Computed values

PBEsol gives orthorhombic In3Al2N3Sb2 in Imm2, no. 44 an average DOS within approximately ±0.2 eV of the Fermi level of 0.209 states/eV per atom. HSE06 predicts that HfZrSnS6 in R-3 (on the lattice of HfTiSnS6) has a calculated energy gap of 1.3 eV. HSE06 predicts that tetragonal KHg4Bi3 in P4/mmm, no. 123 has an average DOS within approximately ±0.2 eV of the Fermi level of 0.298 states/eV per atom. SevenNet-l3i5 (machine-learned potential) gives orthorhombic SrSnO3 in Imma, no. 74 (-2% biaxial strain in the (100) plane) a strain energy E_s of 10.77 meV/atom and an average in-plane stress (σ_xx + σ_yy)/2 (tensile > 0) of -6.465 GPa.